Calculated properties

formula  system  functional  remark  result
amorphous InGaZnO4 of low density (4.75 g/cm³)  O atom (bonded to 2 In, 1 Ga and 1 Zn at 1.88 to 2.25 Å), defect-free, quenched sample 7  HSE06 on r²SCAN geometries  such values missed their lab check; a learned potential made the glass  ¹⁷O quadrupolar coupling constant C_Q -2.10 MHz
amorphous ternary oxide containing indium and zinc in a mole ratio of 1 to 3  O atom (bonded to 2 In and 2 Zn; 3.88 Å from the defect) at an O vacancy (charge +2; the missing O was bonded to 2 In and 2 Zn; nearest metals In at 2.2 Å, Zn at 2.5 Å, Zn at 2.5 Å, In at 2.7 Å and In at 3.2 Å)  DFT (r2SCAN)  such values missed their lab check; a learned potential made the glass  ¹⁷O quadrupolar coupling constant C_Q -0.86 MHz; electric field gradient asymmetry parameter 0.71
amorphous Ga2O3  O atom (bonded to 3 Ga; 3.01 Å from the defect) at interstitial H (charge -1; as a hydroxyl; nearest metals Ga at 2.0 Å, Ga at 2.5 Å, Ga at 2.5 Å, Ga at 3.1 Å and Ga at 3.7 Å)  LAK on r²SCAN geometries  such values missed their lab check; a learned potential made the glass; metals trap two of the electrons, and in HSE06 such forms are almost never as stable as charge +1; the sign means little, as η is near 1  ¹⁷O quadrupolar coupling constant C_Q 4.55 MHz
non-crystalline In–Ga–Zn oxide with [In]:[Ga]:[Zn] = 2:2:1  O atom (bonded to 1 Ga and 2 Zn; 3.39 Å from the defect) at interstitial H (charge -1; as H on metal; nearest metals Zn at 1.7 Å, Ga at 1.7 Å, Ga at 3.1 Å, Ga at 3.4 Å and Zn at 3.5 Å)  HSE06 on r²SCAN geometries  such values missed their lab check; a learned potential made the glass; usually not the lowest form at this charge  ¹⁷O quadrupolar coupling constant C_Q 3.99 MHz
non-crystalline In–Ga–Zn oxide with [In]:[Ga]:[Zn] = 1:3:6  O atom (bonded to 2 Ga and 1 Zn; 3.04 Å from the defect) at an O vacancy holding two H (charge 0; as two H on metals; the missing O was bonded to 1 Ga and 3 Zn; nearest metals Ga at 1.9 Å, Zn at 2.0 Å, Zn at 2.0 Å, Zn at 2.3 Å and Ga at 3.4 Å)  DFT (r2SCAN)  such values missed their lab check; a learned potential made the glass  ¹⁷O quadrupolar coupling constant C_Q 4.81 MHz; electric field gradient asymmetry parameter 0.33
non-crystalline In–Ga–Zn oxide with [In]:[Ga]:[Zn] = 4:1:1  O atom (bonded to 3 In and 1 Ga at 1.88 to 2.41 Å), pristine, quenched model 1  DFT (r2SCAN)  such values missed their lab check; a learned potential made the glass  ¹⁷O quadrupolar coupling constant C_Q -3.37 MHz; electric field gradient asymmetry parameter 0.84
non-crystalline In–Ga–Zn oxide with [In]:[Ga]:[Zn] = 2:1:1  O atom (bonded to 3 In and 1 Zn at 1.98 to 2.31 Å), pristine, quenched model 7  DFT (r2SCAN)  such values missed their lab check; a learned potential made the glass  ¹⁷O quadrupolar coupling constant C_Q -2.20 MHz; electric field gradient asymmetry parameter 0.40
non-crystalline In–Ga–Zn oxide with [In]:[Ga]:[Zn] = 1:3:2  O atom (bonded to 2 In and 2 Zn; 3.63 Å from the defect) at interstitial H (charge +1; as a hydroxyl; nearest metals Ga at 2.4 Å, Zn at 2.6 Å, In at 2.6 Å, Ga at 2.7 Å and Zn at 2.9 Å)  LAK on r²SCAN geometries  such values missed their lab check; a learned potential made the glass  ¹⁷O quadrupolar coupling constant C_Q -2.25 MHz
non-crystalline In–Ga–Zn oxide with [In]:[Ga]:[Zn] = 1:1:2  O atom (bonded to 1 In, 1 Ga and 1 Zn at 1.81 to 2.10 Å), pristine, quenched model 1  DFT (r2SCAN)  such values missed their lab check; a learned potential made the glass  ¹⁷O quadrupolar coupling constant C_Q 5.40 MHz; electric field gradient asymmetry parameter 0.19
non-crystalline In–Ga–Zn oxide with [In]:[Ga]:[Zn] = 1:2:1  O atom (bonded to 3 Ga and 1 Zn; 2.64 Å from the defect) at an O vacancy holding one H (charge +1; as H on metal; the missing O was bonded to 3 Ga; nearest metals Ga at 1.9 Å, Ga at 2.3 Å, Ga at 2.3 Å, Zn at 2.5 Å and Ga at 3.4 Å)  LAK on r²SCAN geometries  such values missed their lab check; a learned potential made the glass  ¹⁷O quadrupolar coupling constant C_Q 3.38 MHz
amorphous ternary oxide containing indium and gallium in a mole ratio of 1 to 5  O atom (bonded to 3 Ga at 1.87 to 1.98 Å) (the higher in coupling of 2 such), pristine, quenched model 1  r²SCAN with semicore states  such values missed their lab check; a learned potential made the glass  ¹⁷O quadrupolar coupling constant C_Q 7.12 MHz
amorphous In2O3  O atom (bonded to 3 In; 2.86 Å from the defect) at interstitial H (charge -1; as H on metal; nearest metals In at 1.8 Å, In at 2.0 Å, In at 2.8 Å, In at 3.2 Å and In at 3.3 Å)  HSE06 on r²SCAN geometries  such values missed their lab check; a learned potential made the glass; usually not the lowest form at this charge; the sign means little, as η is near 1  ¹⁷O quadrupolar coupling constant C_Q 6.10 MHz